amorphous SiO2 with 4.1 OH per nm², HfCl4 adsorbed on a full inhibitor layer of tris(dimethylamino)(methyl)silane (bound by SiMe(NMe2)3 + H* → SiC5H15N2* + C2H7N; 1.4 per nm²), 1.45 nm² cell, gas at 10 Pa / transition-state theory on ωB97M-V//r2SCAN+rVV10 (remark: not checked against measurements; one patch of a glass that a learned potential made; the slab has a lower form; with estimated vibrations) / log10 of the equilibrium site occupancy (fraction of sites) by the intact molecule at 250 °C, neglecting reactions: -4.4